First-principles data

formula; space group; theory; result
ordered K0.5Li0.5FeBr4; P-3; r2SCAN+U+rVV10; "conduction-band effective mass parallel to the ab plane 18 m_0; electron effective mass m_e* along the c direction 48 m_0"
C14H15BrN2O; P-1; r2SCAN+rVV10; "electron m* at 7° relative to [110] 2.4 m_0; electron effective mass at 7° from the c axis 11 m_0; electron m* at 17° relative to [1−10] 25 m_0"
KAg2YF6; R3; r²SCAN; "conduction-band effective mass parallel to the ab plane 0.59 m_0; electron effective mass m_e* along the c direction 0.61 m_0"
CaPuI6; R-3; r2SCAN+rVV10; "conduction-band effective mass parallel to the ab plane 9.8 m_0; electron effective mass m_e* along the c direction 3.2 m_0"
Al7BN8; Cm; r²SCAN; "conduction-band effective mass along b 0.37 m_0; effective electron mass at 10° to the ab-plane normal 0.40 m_0; conduction-band effective mass at 10° from the a axis 0.81 m_0"
LuBi3O6; R-3; r²SCAN; "conduction-band effective mass parallel to the ab plane 0.93 m_0; electron effective mass m_e* along the c direction 2.4 m_0"
KN5; Pnma; r²SCAN; "electron mass parallel to the a-axis 8.5 m_0; conduction-band effective mass along b 13 m_0; electron effective mass m_e* along the c direction 16 m_0"
Ag2TiF6; P-31m; r²SCAN; "conduction-band effective mass parallel to the ab plane 8.9 m_0; electron effective mass m_e* along the c direction 11 m_0"
ordered CuTe0.5Se0.5S; Cmc21; r²SCAN; "electron mass parallel to the a-axis 0.33 m_0; electron effective mass m_e* along the c direction 3.2 m_0; conduction-band effective mass along b 3.9 m_0"
Li2In2SiSe6; Cc; r2SCAN+rVV10; "electron m* at 15° relative to [101] 0.31 m_0; m_e* perpendicular to that axis 0.38 m_0"
C2H6ClCuSe; P21/c; r2SCAN+rVV10; "electron m* at 24° relative to [10−1] 1.2 m_0; conduction-band effective mass along b 1.3 m_0; effective mass of electrons in the [101] direction 5.5 m_0"
BiVO4; Pnna; r²SCAN; "conduction-band effective mass along b 1.6 m_0; electron mass parallel to the a-axis 4.0 m_0; electron effective mass m_e* along the c direction 7.1 m_0"